First-principles data

compound	space group	system	theory	remark	result	measured
As$_{4}$Cu$_{6}$Hg$_{3}$S$_{12}$	R3	$\mathrm{Co_{As}}$, 9b site (0.17, 0.12, 0.99)	HSE	-	transition level above valence band (0/-1) 0.02 eV; transition level below conduction band (0/-1) 1.23 eV	-
rhombohedral perovskite lanthanum aluminate	-	$\mathrm{H_{i}}$-$\mathrm{N_{O}}$ associate	HSE	-	transition level above valence band (+5/+4) 0.35 eV; transition level below conduction band (+5/+4) 5.12 eV; transition level above valence band (0/-2) 5.12 eV; transition level below conduction band (0/-2) 0.34 eV	-
cadmium tetraphosphide	P2$_{1}$/c	$\mathrm{C_{P}}$, at (0.4, 0.6, 0.1) on a 4e lattice site	HSE	-	transition level above valence band (0/-1) 0.02 eV; transition level below conduction band (0/-1) 1.01 eV	-
Cu$_{6}$S$_{8}$Se$_{4}$Sn$_{3}$Zn$_{3}$	Cm	$\mathrm{F_{S}}$, 4b site (0.21, 0.24, 0.93)	DD-RSH-CAM	-	transition level above valence band (+1/-1) 0.87 eV; transition level below conduction band (+1/-1) 0.36 eV	-
lithium tantalum oxide (Li$_{5}$TaO$_{5}$)	C2/m	$\mathrm{W_{Ta}}$	r2SCAN with HSE06 band edges	-	transition level above valence band (+1/0) 3.85 eV; transition level below conduction band (+1/0) 1.51 eV; transition level above valence band (0/-1) 4.61 eV; transition level below conduction band (0/-1) 0.76 eV	-
cubic diamond (carbon)	-	$\mathrm{P_{C}}$-$\mathrm{As_{C}}$ associate	HSE	As_C–P_C(0) is lower with its parts further apart	transition level above valence band (+1/0) 3.61 eV; transition level below conduction band (+1/0) 1.69 eV	-
amorphous Y2O3	-	interstitial Ni, mean over sites	r²SCAN	the same calculation in HSE06 failed its lab check; a learned potential made the glass	transition level above valence band (+4/+3) -0.14 eV; transition level above valence band (+4/+2) 0.14 eV	-
BiGeTe3	P-31m	I on Te's site	HSE	-	transition level above valence band (+1/-1) 0.54 eV; transition level below conduction band (+1/-1) 0.20 eV	-
Ag2GeTeS2	Imm2	Sb on Ge's site	HSE	-	transition level above valence band (+1/0) 0.64 eV; transition level below conduction band (+1/0) 0.34 eV; transition level above valence band (0/-1) 0.84 eV; transition level below conduction band (0/-1) 0.15 eV	-
diamond cubic silicon	-	$\mathrm{Se_{Si}}$	DD-RSH-CAM	further charges may be stable	transition level above valence band (+2/+1) 0.44 eV; transition level below conduction band (+2/+1) 0.65 eV; transition level above valence band (+1/0) 0.83 eV; transition level below conduction band (+1/0) 0.25 eV	Si (Fd-3m): defect level below the conduction band = 0.3 eV (for Se, double donor, D0 to D+, DLTS), defect level below the conduction band = 306.6 meV (for Se, double donor, first donor level (0/+), optical ionization), defect level below the conduction band = 0.3 eV (for Se, donor, neutral substitutional Se (B-center), DLTS), defect level below the conduction band = 306.7 meV (for Se, donor, optical ionisation energy)
Ta3N5	Cmcm	W on Ta's site, site 8f at 0 0.13 0.56	r2SCAN with HSE06 band edges	-	transition level above valence band (+1/0) 2.16 eV; transition level below conduction band (+1/0) 0.07 eV	-
ZnWN2	P63/mmc	N vacancy	DD-RSH-CAM	-	transition level above valence band (+1/0) 0.29 eV; transition level below conduction band (+1/0) 0.55 eV; transition level above valence band (0/-1) 0.42 eV; transition level below conduction band (0/-1) 0.42 eV	-
ilmenite-type MgGeO3	R-3	interstitial Ge	r2SCAN with HSE06 band edges	further charges may be stable	transition level above valence band (+4/+2) 3.32 eV; transition level below conduction band (+4/+2) 2.61 eV; transition level above valence band (+2/0) 4.64 eV; transition level below conduction band (+2/0) 1.29 eV	-
Cu3AsS4	Pmn21	Mo on As's site	HSE	-	transition level above valence band (+1/0) 0.66 eV; transition level below conduction band (+1/0) 0.28 eV	-
Cu$_{2}$S$_{2}$SeSi	Imm2	$\mathrm{F_{S}}$	HSE	further charges may be stable	transition level above valence band (+1/-1) 1.18 eV; transition level below conduction band (+1/-1) 0.08 eV	-
lanthanum niobate	I4$_{1}$/a	$\mathrm{Nb_{i}}$	r2SCAN with HSE06 band edges	further charges may be stable	transition level above valence band (+1/0) 4.44 eV; transition level below conduction band (+1/0) 1.34 eV; transition level above valence band (0/-1) 4.76 eV; transition level below conduction band (0/-1) 1.02 eV	-
Sn2TeSe6	C2/m	Se vacancy, site 4i at 0.17 0 0.09	DD-RSH-CAM	further charges may be stable	transition level above valence band (+2/0) 0.37 eV; transition level below conduction band (+2/0) 0.26 eV	-
Hf-Ni-Bi compound Hf$_{3}$Ni$_{4}$Bi$_{4}$	I$\bar{4}$2m	$\mathrm{V_{Hf}}$, Wyckoff 4d, x = 0, y = 0.5, z = 0.25	HSE	-	transition level above valence band (-3/-4) 0.53 eV; transition level below conduction band (-3/-4) 0.02 eV	-
AgCuZnSnTe4	I-4	Cr on Sn's site	HSE	-	transition level above valence band (0/-1) 0.16 eV; transition level below conduction band (0/-1) 0.28 eV	-
a-TeO (atomic ratio Te:O = 33.3:66.7)	-	$\mathrm{C_{i}}$, avg. over sites	r²SCAN	the same calculation in HSE06 failed its lab check; a learned potential made the glass	transition level above valence band (+4/+3) 1.78 eV; transition level above valence band (+3/+2) 0.94 eV; transition level above valence band (+4/+2) 1.36 eV; transition level above valence band (+2/0) 1.75 eV	-
As$_{4}$Cd$_{2}$GeSi	I$\bar{4}$	$\mathrm{O_{As}}$	HSE	further charges may be stable	transition level above valence band (+1/-1) 0.47 eV; transition level below conduction band (+1/-1) 0.53 eV	-
gallium(III) telluride	Cc	$\mathrm{Mn_{Ga}}$, at (0, 0.09, 0), Wyckoff 4a	r2SCAN+rVV10 with HSE06 band edges	further charges may be stable	transition level above valence band (0/-1) 0.00 eV; transition level below conduction band (0/-1) 1.35 eV	-
calcium zinc antimonide (CaZn$_{2}$Sb$_{2}$)	P$\bar{3}$m1	$\mathrm{V_{Sb}}$	DD-RSH-CAM	further charges may be stable	transition level above valence band (+1/-1) 0.37 eV; transition level below conduction band (+1/-1) 0.21 eV; transition level above valence band (-1/-2) 0.38 eV; transition level below conduction band (-1/-2) 0.20 eV; transition level above valence band (-2/-3) 0.56 eV; transition level below conduction band (-2/-3) 0.02 eV	-
Ba$_{4}$NaO$_{12}$Sb$_{3}$	Im$\bar{3}$m	$\mathrm{W_{Sb}}$	r2SCAN with HSE06 band edges	further charges may be stable	transition level above valence band (+1/0) 3.08 eV; transition level below conduction band (+1/0) 0.50 eV	-